At the r2SCAN level, NiSnP (P2<sub>1</sub>/c, monoclinic) shows a reflectivity at 450 nm of 56 %, a reflectivity at 550 nm of 58 %, a reflectivity at 633 nm of 58 % and a reflectivity at 650 nm of 58 %.